Computed values

added Ru atom in a-SiBCN (8% H), charge +3, Fermi level at mid-gap, mean over cells' lowest sites by r²SCAN (remark: not checked against measurements; the glass is a bond-switching model; the guest binds to a flaw of the glass in some cells; the glass settled further in some cells; charge or spin leaves the guest in some cells) -> incorporation energy with respect to bulk Ru 3.84 eV, solution energy relative to a free ruthenium atom -2.43 eV